DFT results

According to optB88-vdW//rev-vdW-DF2, Al(C2H5)2(CH3O) on Al-terminated ZrAl3(110) with the ZrAl₃-type (D0₂₃) structure (remark: the same calculation in rev-vdW-DF2 missed its lab check on binding energies; some starts fell apart, so it may be short-lived) has a Gibbs adsorption energy within the harmonic approximation at 200 °C and 10 Pa of -0.62 eV, a Gibbs adsorption energy within the harmonic approximation at 300 °C and 10 Pa of -0.32 eV and a Gibbs adsorption energy within the harmonic approximation at 400 °C and 10 Pa of -0.02 eV.
At the RPBE//rev-vdW-DF2 level, AlCl on the mixed aluminum/ruthenium-terminated RuAl (110) surface (remark: the same calculation in rev-vdW-DF2 missed its lab check on binding energies) shows a Gibbs adsorption energy within the harmonic approximation at 200 °C and 10 Pa of -1.45 eV, a Gibbs adsorption energy within the harmonic approximation at 300 °C and 10 Pa of -1.21 eV and a Gibbs adsorption energy within the harmonic approximation at 400 °C and 10 Pa of -0.98 eV.
At the rev-vdW-DF2 level, Al(C2H5)I2 adsorbed on Al/Cu-terminated η2-CuAl(001) (axes b < c < a) (remark: this method missed its lab check on binding energies) shows a Gibbs adsorption energy within the harmonic approximation at 200 °C and 10 Pa of -0.92 eV, a Gibbs adsorption energy within the harmonic approximation at 300 °C and 10 Pa of -0.64 eV and a Gibbs adsorption energy within the harmonic approximation at 400 °C and 10 Pa of -0.36 eV.